Simulation summary

* YNi [Pm$\bar{3}$m]: DFT-PBE E$_{form}$ -0.38 eV atom⁻¹
* 5 µm of 2H-AlGaN2, doped to 2.3e16 cm⁻³: VASP (PBE) breakdown voltage V$_B$ 1140 V, peak electric field at breakdown 3.47 MV/cm, log₁₀ tunnelling current density at breakdown -3.89 A/cm², electron drift velocity v$_d$ at breakdown 0.932 10⁷ cm/s
* La$_2$Co$_2$AlGe [P4mm]: DFT-PBEsol theoretical density 6.79 g/cm³, total density of states (TDOS) at E$_F$ 0.67 per eV per atom
* Cl–Si(O)–NH–Si–Cl dimer at a strain of +1%: VASP (PBE, half hole) Si 2p core-level shift of the right atom 1.41 eV
* LaScSe3 [Pnma], no spin: r²SCAN+rVV10 theoretical density 5.46 g/cm³, atomisation energy per atom 5.50 eV atom⁻¹
* YCuOSe [P4/nmm]: r²SCAN+rVV10 E$_{form}$ -2.21 eV atom⁻¹
* YAsO$_3$ [P2$_1$/c]: r²SCAN+rVV10 atomic volume 14.4 Å³/atom
* CsAlMo$_2$O$_8$ (cesium aluminum molybdate) [P$\bar{3}$m1]: DFT-r2SCAN E$_{form}$ -2.45 eV atom⁻¹
* PbCuI$_3$ [P$\bar{3}$m1]: r²SCAN+rVV10 calculated band-gap energy 1.88 eV
* MgInIO$_6$ [P4$_2$nm]: DFT-HSE06 calculated band-gap energy 2.96 eV
* Si-polar (111) surface of zinc-blende SiC with a mixed monolayer (⅓ CCH, ⅔ H) under an applied strain of −2%: DFT-PBEsol (remark: counted from the hydrogen-terminated face) induced surface stress -0.243 N/m
* Rb2ZrO3 [Cmcm]: DFT-HSE06 calculated band-gap energy 5.20 eV
* Pb3Ta4O13 [R3m], Pt on Ta's site: the study of a defect (r²SCAN, against HSE06's band edges) energy of formation of the defect with the Fermi energy at the gap centre, in the growth limit that favours it 0.37 eV, defect emission peak energy 1.97 eV, classical carrier capture barrier ΔE$_b$ 0.88 eV
* MAX-phase Ti$_2$AlN: DFT-r2SCAN atomic volume 13.1 Å³/atom
* CuInSe$_2$ with Cd impurities at 10^18.5 cm⁻³, obtained under growth conditions of T = 550 °C, anion share 1 and Cu share 1: VASP (PBEsol) decimal logarithm of the hole number density per cubic centimetre 20.83, acceptor transition level relative to the VBM 0.0386 eV, chemical-potential supersaturation -0.507 eV
* Tl$_3$ZnF$_5$ [P$\bar{4}$3m]: DFT-r2SCAN theoretical density 6.80 g/cm³, energy above the lowest-energy combination of other phases 97 meV per atom, atomisation energy per atom 3.40 eV atom⁻¹